| Compound | Symmetry | System | Theory | Remark | Result |
|---|---|---|---|---|---|
| (11-20)-oriented Cd4ZnSTe4 surface | R3m | 6.6 Å thick | HSE06 | - | electron affinity 3.54 eV |
| Ag2HgSiS4 | I-42m | - | PBEsol | - | elastic constant C33 84.85 GPa; elastic constant C44 22.58 GPa; Poisson's ratio (Hill average) 0.380; longitudinal speed of sound in a polycrystal 4.100 km/s; transverse speed of sound in a polycrystal 1.804 km/s; elastic Debye temperature 217.3 K |
| (100)-oriented Cu5Ge surface | C2/m | 3.8 Å thick | SevenNet-0 (machine-learned potential) | - | surface energy 1.44 J/m² |
| AcFBrI | - | neutral I_{Br} in a sheet, relative to the pure elements, supercell of 36 atoms | vdW-DF2 | doubtful: it includes the strain energy of another functional's geometry | formation energy 0.62 eV |
| Mn2B (dimanganese boride) | Fddd | (010) face, 5.3 Å thick | r2SCAN+rVV10 | doubtful: the run may have ended in a false, metastable or unconverged electronic or spin state | density of states within about 0.2 eV of the Fermi level 0.542 states/eV per atom; spin polarisation near the Fermi level 32.24 %; largest spin moment on one atom 3.687 μB |
| RbBrF | I4/mmm | - | RS-DDH | - | computed band gap 5.46 eV |
| HfGeO4 (hafnium germanate) | P4/nbm | - | HSE06 | - | computed smallest direct gap 5.942 eV |
| CrRuIr6 | P4/mmm | - | PBEsol+DMFT | - | largest lasting moment of a d shell in the paramagnet 1.074 μB; largest instantaneous moment of a d shell 2.317 μB |
| Rb4K2AsBi | P3m1 | - | PBEsol | - | volume 44.3 Å³ per atom |
| Ca2Ga2Al5 | P4/mmm | neutral Al vacancy (12-fold site), 36-atom cell | r2SCAN | - | mean outward shift of the defect site's first shell of neighbours 0.000 Å; largest shift of a host atom 0.148 Å |
| (110)-oriented TiAuZn2 surface | F-43m | 6.6 Å thick | HSE06 | - | density of states within about 0.2 eV of the Fermi level 0.507 states/eV per atom |
| (10-10)-oriented Ti6InSb2 surface | P-62m | 6.3 Å thick | PBEsol | - | density of states within about 0.2 eV of the Fermi level 2.025 states/eV per atom |